DFT results

## α-cristobalite SiO2(101) with 4.9 single silanols per nm², reaction O-Ni(C5H5)* + H2S → O-Ni(SH)* + CpH (co-reactant's ligand exchange; following O-H* + NiCp2 → O-Ni(C5H5)* + CpH; the grafted Ni is bonded to one O of the surface), 1.63 nm² cell
ωB97M-V//r2SCAN+rVV10 results
remark: r2SCAN+rVV10 missed its lab check on barriers; a spin crossing wasn't calculated
activation barrier from the adsorbed state: 1.48 eV
relative energy of the transition state (zero = separated reactants): 1.14 eV
activation energy of the reverse reaction starting from the adsorbed products: 1.18 eV
E_a,overall incl. desorption (largest energy increase from any state to a later one): 1.48 eV